compound & symmetry & system & method & result \\
\hline
Rh5Cu2 & Immm & +2.4% uniaxial strain along [001] & r2SCAN & strain energy per atom 5.684 meV atom⁻¹; σ (uniaxial, tension positive) 5.661 GPa \\
As$_{2}$Ga$_{3}$P & P-3m1 & keeping the In$_{3}$PAs$_{2}$ lattice & PBEsol+D3 & calculated E$_{g}$ 0.00 eV \\